Simulation summary

## Au4InSn in No. 5, +1.6% biaxial strain parallel to (001)
PBEsol results
DOS within ~0.2 eV of EF: 0.331 states/eV per atom
energy difference ΔE with respect to the unstrained lattice: 4.310 meV atom⁻¹
direction-averaged in-plane stress σip (positive for tension): 1.763 GPa

## MoSi2-type Hf2Cu, +1.6% biaxial strain parallel to (001)
r²SCAN+SOC results
DOS within ~0.2 eV of EF: 0.494 states/eV per atom
Fermi velocity averaged over the Fermi surface: 3.650 10⁵ m/s

## Ru2PtNi in No. 123
PBEsol results
DOS within ~0.2 eV of EF: 1.648 states/eV per atom
Fermi velocity averaged over the Fermi surface: 3.004 10⁵ m/s
GH: 140.4 GPa
Hill-averaged Young's modulus: 364.4 GPa
single-crystal elastic constant C11: 459.2 GPa
single-crystal elastic constant C12: 203.1 GPa

## Co2CuAl2 in I4/mmm
PBEsol results
remark: doubtful
DOS within ~0.2 eV of EF: 0.776 states/eV per atom

## CuSiO3 in Pmn21, at 0.5 GPa
r²SCAN+D4 results
DOS within ~0.2 eV of EF: 0.293 states/eV per atom

## CuSnO2 in No. 99
r²SCAN+D3(BJ) results
DOS within ~0.2 eV of EF: 0.371 states/eV per atom
Fermi velocity averaged over the Fermi surface: 3.841 10⁵ m/s

## PtPb2 in No. 140
LDA results
DOS within ~0.2 eV of EF: 0.481 states/eV per atom

## PtNi2Sn in No. 225
LDA (VWN) results
DOS within ~0.2 eV of EF: 0.578 states/eV per atom
Fermi velocity averaged over the Fermi surface: 5.804 10⁵ m/s

## RuNbN in No. 156
WC results
DOS within ~0.2 eV of EF: 0.681 states/eV per atom
Fermi velocity averaged over the Fermi surface: 4.260 10⁵ m/s

## PrAuPb in P63/mmc
PBE results
DOS within ~0.2 eV of EF: 2.381 states/eV per atom
spin polarisation near the Fermi level: 76.36 %
maximum local spin moment: 2.187 μ_B

## AgAu2Sn in No. 216, fixed AgPd2Sn cell
SCAN results
DOS within ~0.2 eV of EF: 0.213 states/eV per atom
Fermi velocity averaged over the Fermi surface: 11.51 10⁵ m/s

## FeTaSe4 in No. 65
r²SCAN+rVV10 results
remark: not the ground state
DOS within ~0.2 eV of EF: 0.744 states/eV per atom
spin polarisation near the Fermi level: -43.06 %
maximum local spin moment: 2.980 μ_B

## MgPb in No. 194
WC results
DOS within ~0.2 eV of EF: 0.502 states/eV per atom
Fermi velocity averaged over the Fermi surface: 8.283 10⁵ m/s

## TaMoSSe3 in No. 156
PBE+D3(BJ) results
DOS within ~0.2 eV of EF: 0.441 states/eV per atom

## HfNbO4 in No. 115, +1.5% uniaxial deformation along [100], cell otherwise fixed
PBEsol results
DOS within ~0.2 eV of EF: 0.646 states/eV per atom
energy difference ΔE with respect to the unstrained lattice: 2.767 meV atom⁻¹
uniaxial normal stress (compression negative): 6.133 GPa

## ZrTi2TaVN5 in No. 44, [001] axis strained uniaxially by -1.5%
LDA results
DOS within ~0.2 eV of EF: 0.583 states/eV per atom
maximum local spin moment: 0.000 μ_B